DFT results

[r²SCAN+U] La2CuFeO6 (C2/m): other spins edge below the valence band top = 0.59 eV, other spins edge above the conduction band bottom = 1.76 eV
[r²SCAN+U] RbCaUCl6 (P-31c): other spins edge below the valence band top = 3.37 eV, other spins edge above the conduction band bottom = 0.52 eV
[r²SCAN+rVV10] Tl3CeY2S6 (C2/m): other spins edge below the valence band top = 0.92 eV, other spins edge above the conduction band bottom = 0.15 eV
[r²SCAN+U] lead plutonium oxide (Pb2Pu2O7) (Cm, #8): other spins edge below the valence band top = 0.00 eV, other spins edge above the conduction band bottom = 1.31 eV